First-principles data

According to hybrid DFT (HSE06), ZnKP (space group P6̄m2, no. 187) has a computed smallest direct gap of 1.602 eV, a shear modulus (Hill average) of 26.70 GPa, a Young's modulus (Hill average) of 65.22 GPa, an elastic constant C11 of 120.0 GPa, an elastic constant C12 of 34.33 GPa and an elastic constant C13 of 6.75 GPa.
At the r2SCAN-L level, GeH₃BCl₅PSi (space group P2₁/m, no. 11) (at 1 GPa) shows a mean electron effective mass of 2.02 electron masses.
At the DFT (PBEsol) level, Cd4HgSTe4 (space group R3m) (remark: without LO-TO splitting) shows a highest zone-center phonon frequency of 263 cm⁻¹.
At the DFT (PBEsol) level, AgCr₃O₈ (space group C2/m, no. 12) shows a lattice constant a of 8.416 Å, a lattice constant b of 5.459 Å, a lattice constant c of 6.861 Å, a density of 4.135 g/cm³, a mean distance to the nearest neighbour of 1.715 Å and a β of the conventional cell of 93.33 °.